- (2×2)-O/Ru(0001) with 1/4 ML of O at hcp sites, reaction InMe3 → InMe2* + Me* (dissociative adsorption), 1.01 nm² cell: r2SCAN+rVV10 (remark: the saddle covers only a later part of the step; the saddle may be that of another motion) Bader charge of the reacting Ru atom at the transition state 0.07 e, Bader charge of the reacting O atom at the transition state -1.08 e, Bader charge of the reacting In atom at the transition state 1.35 e, Bader charge of the reacting C atom at the transition state -0.35 e